crystal & system & functional & remark & result \\
\hline
non-crystalline Si₃N₄ with 4.3 surface NH₂ and 4.3 surface NH per square nanometer & H2 adsorbed on a full inhibitor layer of benzotriazole (bound by benzotriazole + NH2* → C6H4N3* + NH3; 3.4 per nm²), A = 1.16 nm² per cell & r2SCAN+rVV10 & one patch of a glass that a learned potential made; the slab has a lower form & change in the cell's dipole moment on adsorption (positive if its positive end points outward) -0.01 e Å; zero-point correction to the adsorption energy 0.05 eV; harmonic entropy of adsorption (250 °C, 1 bar) -74 J/(mol K) \\
amorphous SiO₂ with 4.1×10¹⁴ OH/cm² & PH3 adsorbed, A = 1.45 nm² per cell & r2SCAN+rVV10 & one patch of a glass that a learned potential made; the slab has a lower form & change in the cell's dipole moment on adsorption (positive if its positive end points outward) 0.03 e Å; zero-point correction to the adsorption energy 0.06 eV; harmonic entropy of adsorption (250 °C, 1 bar) -121 J/(mol K) \\
NH/TiN(111) (1 ML, adsorbed at the next-layer N sites) & HfCl4 adsorbed, A = 0.93 nm² per cell & r2SCAN+rVV10 & - & change in the cell's dipole moment on adsorption (positive if its positive end points outward) -1.70 e Å; change in work function on adsorption 3.30 eV; zero-point correction to the adsorption energy 0.03 eV; harmonic entropy of adsorption (250 °C, 1 bar) -189 J/(mol K) \\
H-terminated Si(100)-(2×1), one H per surface dimer atom & tetrakis(ethylmethylamido)hafnium adsorbed, A = 1.18 nm² per cell & r2SCAN+rVV10 & - & change in the cell's dipole moment on adsorption (positive if its positive end points outward) 0.12 e Å; zero-point correction to the adsorption energy 0.02 eV; harmonic entropy of adsorption (250 °C, 1 bar) -226 J/(mol K) \\
Mo(110) (clean surface) & acetylacetone (enol) adsorbed, A = 1.12 nm² per cell & r2SCAN+rVV10 & - & change in the cell's dipole moment on adsorption (positive if its positive end points outward) 0.56 e Å; change in work function on adsorption -0.95 eV; zero-point correction to the adsorption energy -0.07 eV; harmonic entropy of adsorption (250 °C, 1 bar) -233 J/(mol K) \\
amorphous Al₂O₃ with 7.2×10¹⁴ OH/cm² & (tert-butyl)phosphine adsorbed, A = 1.11 nm² per cell & r2SCAN+rVV10 & one patch of a glass that a learned potential made; the slab has a lower form & change in the cell's dipole moment on adsorption (positive if its positive end points outward) 0.44 e Å; zero-point correction to the adsorption energy 0.06 eV; harmonic entropy of adsorption (250 °C, 1 bar) -172 J/(mol K) \\